DFT results

[r2SCAN+rVV10] intermetallic CoRhBi (space group I-4m2, #119): theoretical density = 11.12 g/cm^3, crystal binding energy relative to isolated atoms = 4.10 eV/atom, Fermi-level density of states = 0.937 per eV per atom